Task: estimate the transition-state theory with Eckart tunneling on ωB97M-V//ωB97X-D3(BJ) result for the gas-phase protolysis Ta(CH3)3Cl2 + HBr → Ta(CH3)2BrCl2 + CH4 (remark: this method missed its lab check on rates).
Answer: log10 of the per-collision reaction probability at 100 °C in the high-pressure limit -8.9, log10 of the per-collision reaction probability at 200 °C in the high-pressure limit -7.9, log10 of the per-collision reaction probability at 300 °C in the high-pressure limit -7.2 and log10 of the per-collision reaction probability at 400 °C in the high-pressure limit -6.7

Q: What does transition-state theory with Eckart tunneling on ωB97M-V//ωB97X-D3(BJ) give for the reaction of Mo(CH3O)2Cl3 with CH3OH to form Mo(CH3O)3Cl2 and HCl in the gas phase (remark: this method missed its lab check on rates; overstated, as the saddle lies below the reactants)?
A: The log10 of the per-collision reaction probability at 100 °C in the high-pressure limit is -3.9, the log10 of the per-collision reaction probability at 200 °C in the high-pressure limit is -4.3, the log10 of the per-collision reaction probability at 300 °C in the high-pressure limit is -4.5 and the log10 of the per-collision reaction probability at 400 °C in the high-pressure limit is -4.7.

Task: estimate the transition-state theory with Eckart tunneling on ωB97M-V//ωB97X-D3(BJ) result for the reaction of MoO2Cl2 with CH3SH to form MoO2(CH3S)Cl and HCl in the gas phase (remark: this method missed its lab check on rates).
Answer: log10 of the per-collision reaction probability at 100 °C in the high-pressure limit -13.6, log10 of the per-collision reaction probability at 200 °C in the high-pressure limit -11.8, log10 of the per-collision reaction probability at 300 °C in the high-pressure limit -10.6 and log10 of the per-collision reaction probability at 400 °C in the high-pressure limit -9.8

Task: estimate the transition-state theory with Eckart tunneling on ωB97M-V//ωB97X-D3(BJ) result for the gas-phase protolysis GeH4 + CH3CH(CH3)OH → GeH3OCH(CH3)2 + H2 (remark: this method missed its lab check on rates).
Answer: log10 of the per-collision reaction probability at 100 °C in the high-pressure limit -28.4, log10 of the per-collision reaction probability at 200 °C in the high-pressure limit -23.5, log10 of the per-collision reaction probability at 300 °C in the high-pressure limit -20.1 and log10 of the per-collision reaction probability at 400 °C in the high-pressure limit -17.7